{"formula": "VTi2Zr2N5", "sg": "R-3m", "case": "+1.6% (0001) biaxial strain", "xc": "PBE", "volume [Å³ per atom]": 10.7}
{"formula": "Mn3WP2As2", "sg": "Pm", "case": "+3.6% biaxial strain in the (001) plane, other dimensions held", "xc": "r²SCAN", "net magnetic moment [μB per atom]": 0.99}